Calculated properties

| Compound | Case | Functional | Remark | Result |
|---|---|---|---|---|
| amorphous InGaZnO_x (In/Ga/Zn molar ratio 5/1/6) | Ga atom (neighbours O at 1.79, 1.84 and 1.89 Å; nearest metal Zn at 2.78 Å; 1.64 Å from the defect) with the most spin in its sphere at an O vacancy holding one H (charge 0; as H on metal; the missing O was bonded to 1 In, 1 Ga and 2 Zn; nearest metals Ga at 1.6 Å, In at 2.0 Å, Zn at 2.6 Å, Zn at 2.7 Å and Zn at 2.7 Å) | HSE06 on r2SCAN geometries | a learned potential made the glass; it may ionize in a larger cell; this form is never the stable one in HSE06 | s-orbital spin population in the atom's PAW sphere 0.063 electrons; spin-up minus spin-down p occupancy of the atom's PAW sphere 0.086 electrons; atomic d spin population ρd within the PAW radius 0.011 electrons |
| amorphous InGaZnO_x (In/Ga/Zn molar ratio 2/1/3) | O atom (neighbours Zn at 1.89 Å (which has 4 O), Zn at 1.91 Å (4 O), In at 2.19 Å (6 O), Zn at 2.45 Å (5 O); 3.4 Å from the defect) at an O vacancy holding one H (charge 0; as H on metal; the missing O was bonded to 1 In and 2 Zn; nearest metals Zn at 1.9 Å, In at 2.2 Å, Zn at 2.2 Å, In at 2.8 Å and Zn at 3.1 Å) | HSE06 on r2SCAN geometries | a learned potential made the glass; it may ionize in a larger cell; this form is never the stable one in HSE06 | s-orbital spin population in the atom's PAW sphere 0.004 electrons; spin-up minus spin-down p occupancy of the atom's PAW sphere 0.036 electrons |
| indium zinc oxide (amorphous, 1 In per 2 Zn) | H atom (neighbours Zn at 1.76 Å (which has 4 O), In at 1.86 Å (4 O), In at 2.38 Å (5 O); nearest O at 2.43 and 2.46 Å) at an O vacancy with one H 2.7 Å away (charge 0; as H on metal; the missing O was bonded to 1 In and 3 Zn; the metals nearest to the vacant site are Zn at 1.8 Å, Zn at 1.9 Å, Zn at 1.9 Å, In at 2.6 Å and In at 2.9 Å) | HSE06 on r2SCAN geometries | a learned potential made the glass; it may ionize in a larger cell; this form is never the stable one in HSE06 | s-orbital spin population in the atom's PAW sphere 0.009 electrons |
| gallium zinc oxide (amorphous, 1 Ga per 5 Zn) | Zn atom (neighbours O at 1.95, 2.01, 2.03 and 2.15 Å; nearest metal Zn at 2.73 Å; 5.11 Å from the defect) at an O vacancy holding one H (charge 0; as H on metal; the missing O was bonded to 2 Ga and 1 Zn; nearest metals Ga at 1.7 Å, Zn at 2.0 Å, Ga at 2.9 Å, Zn at 3.0 Å and Zn at 3.3 Å) | r²SCAN | a learned potential made the glass; it may ionize in a larger cell; this form is never the stable one in HSE06 | s-orbital spin population in the atom's PAW sphere 0.004 electrons; spin-up minus spin-down p occupancy of the atom's PAW sphere 0.002 electrons; atomic d spin population ρd within the PAW radius 0.000 electrons |